First-principles data

Br6Li2Pd (R-3) | rev-vdW-DF2 | elastic constant C13: 9.49 GPa | elastic constant C33: 22.48 GPa | elastic constant C44: 6.29 GPa | Poisson's ratio (Hill average): 0.269